First-principles data

## Ba2CaF6 (Immm), interstitial F
HSE06 hybrid DFT results
E(+1/0) - E$_{VBM}$: 0.95 eV
E$_{CBM}$ - E(+1/0): 7.71 eV
E(0/-1) - E$_{VBM}$: 1.24 eV
E$_{CBM}$ - E(0/-1): 7.42 eV

## Zr2V3Ru (P63/mmc), (0001) surface, ending in Zr over Ru and, on the other side, ending in 3 V over Zr
r2SCAN meta-GGA results
surface energy averaged over both terminations: 2.50 J/m^2
azimuthally averaged mean surface stress (tensile > 0): 1.0 N/m

## Fe3Al2Si3 (P-1), Sb on Si's site, site 2i at 0.46 0.59 0.65
r2SCAN with HSE06 band edges results
no-phonon line energy for electron trapping by the defect in charge state +1: 0.58 eV
d$_{FC}$ (electron capture, initial charge state +1): 0.10 eV
photoluminescence peak energy for radiative recombination of a conduction-band electron with the defect in charge state +1: 0.48 eV
spectral width of the emission at T = 300 K (e⁻ capture, initial q = +1): 0.17 eV

## Cu$_{2}$ZnSiSeS$_{3}$ (Pmn2$_{1}$), disordered solid solution
r2SCAN meta-GGA results
formation energy: -0.62 eV per atom

## LaY$_{0.25}$Ti$_{0.75}$O$_{3}$ (Pnma), disordered solid solution
r2SCAN+U results
formation energy: -3.62 eV per atom

## orthorhombic Sr$_{3}$VO$_{6}$ (Cmc2$_{1}$), (010) facet, 2 O termination above O, V and 3 Sr, from the bulk band edges
r2SCAN meta-GGA results
ionization energy: 6.45 eV

## monoclinic YWN$_{3}$ (C2/c), W antisite on the N site, 8f (0.13, 0.24, 0.15), growth conditions giving the lowest defect formation energy
r2SCAN with HSE06 band edges results
remark: further charges may be stable
defect formation energy at the valence band maximum (q = +2): 0.76 eV
defect formation energy at the valence band maximum (q = +1): 2.61 eV
defect formation energy at the valence band maximum (q = 0): 5.58 eV
defect formation energy at the valence band maximum (q = -1): 8.25 eV
defect formation energy at the valence band maximum (q = -2): 11.30 eV
defect formation energy at the valence band maximum (q = -3): 14.66 eV

## tetragonal Al$_{2}$BiSb (I$\bar{4}$2d), (101) facet, half a layer of Bi termination above Al
r2SCAN+rVV10 results
surface energy averaged over both terminations: 0.83 J/m^2
energy separation of unfilled surface states below the conduction-band bottom: 0.56 eV
azimuthally averaged mean surface stress (tensile > 0): 1.8 N/m

## orthorhombic Ba$_{2}$AsSe$_{3}$Br (Pnma), Br monovacancy
r2SCAN+rVV10 with HSE06 band edges results
remark: further charges may be stable
E(+1/-1) - E$_{VBM}$: 1.89 eV
E$_{CBM}$ - E(+1/-1): 0.70 eV

## enargite-type copper selenophosphate, (100) facet, Cu$_{2}$Se$_{2}$ termination above CuPSe$_{2}$
r2SCAN meta-GGA results
electron work function: 5.58 eV

## fluorite hafnia, (111) facet, O termination above Hf, from the bulk band edges
r2SCAN meta-GGA results
ionization energy: 7.11 eV

## monoclinic BaIn$_{2}$O$_{4}$ (P2$_{1}$/m), N on the O site, on the 2e position, fractional coordinates 0.15, 0.25, 0.07
r2SCAN with HSE06 band edges results
remark: further charges may be stable
no-phonon line energy for electron trapping by the defect in charge state 0: 1.90 eV
d$_{FC}$ (electron capture, initial charge state 0): 0.85 eV
mean phonon energy ħω for electron capture at q = 0: 51 meV
lower limit on the Huang–Rhys factor for electron capture by a center of charge 0: 16.5
classical CC-diagram barrier to nonradiative electron trapping by a defect of charge 0: 0.32 eV
photoluminescence peak energy for radiative recombination of a conduction-band electron with the defect in charge state 0: 1.04 eV

## beta-silicon nitride, N monovacancy next to Ti on the Si site
PBE0 results
E(+3/+1) - E$_{VBM}$: 0.70 eV
E(+1/0) - E$_{VBM}$: 2.24 eV
E(0/-1) - E$_{VBM}$: 3.21 eV
E(-1/-2) - E$_{VBM}$: 4.32 eV
E(-2/-3) - E$_{VBM}$: 5.95 eV

## monoclinic Cr$_{2}$TaTe$_{6}$ (C2/m)
r2SCAN+rVV10 results
E$_{exf}$: 20.3 meV Å⁻²
exfoliation energy per atom: 83 meV per atom
exfoliation energy for a more favorable stacking order: 22.6 meV Å⁻²
N(E$_{F}$) of the monolayer: 0.26 per eV per atom
monolayer WF: 5.18 eV

## scheelite lutetium niobate (I4$_{1}$/a), Lu antisite on the Nb site
r2SCAN with HSE06 band edges results
remark: further charges may be stable
spectral width of the emission at T = 300 K (e⁻ capture, initial q = -1): 0.69 eV

## Mn$_{1.25}$Ti$_{3.75}$Ge$_{3}$ (P6$_{3}$/mcm), disordered solid solution
r2SCAN meta-GGA results
formation energy: -0.60 eV per atom